Simulation summary

At the r²SCAN level, δ-aluminum oxyhydroxide (Pmn2₁, no. 31) shows a max. k_t² of 10.4 %, a maximum longitudinal piezoelectric coefficient d_33 of 5.6 pC/N, a highest longitudinal piezoelectric stress constant of 1.95 C m⁻², a largest transverse piezoelectric stress coefficient e31,f of a film clamped in plane of 1.28 C m⁻², a piezoelectric voltage coefficient g_33 along the direction of its maximum of 55.6 mV m/N and a max. harvester FoM e31,f²/ε of 17.6 GPa.